First-principles data

OH-terminated m-HfO2(-111) (terminal OH: 2.3 nm⁻², bridging OH: 2.3 nm⁻²), N atom (bonded to H and 2 C, and to Hf of the surface; donating an H bond to O) of intact adsorbed HNEtMe, coverage 0.76 per nm²; PBEsol ΔSCF on r2SCAN+rVV10 geometries (remark: not checked against measurements); core-level N 1s binding-energy shift (relative to N bonded to H and 2 C in gaseous HNEtMe) -0.36 eV
bare GaAs(110), N atom (bonded to H and 2 C, and to Ga of the surface) of intact adsorbed HNMe2, coverage 0.74 per nm²; r2SCAN ΔSCF on r2SCAN+rVV10 geometries (remark: not checked against measurements); N 1s XPS binding-energy shift relative to N bonded to H and 2 C in HNMe2 vapour 0.45 eV; initial-state part of the N 1s shift (relative to N bonded to H and 2 C in gaseous HNMe2) 2.94 eV; final-state (screening) part of the N 1s shift (relative to N bonded to H and 2 C in gaseous HNMe2) -2.49 eV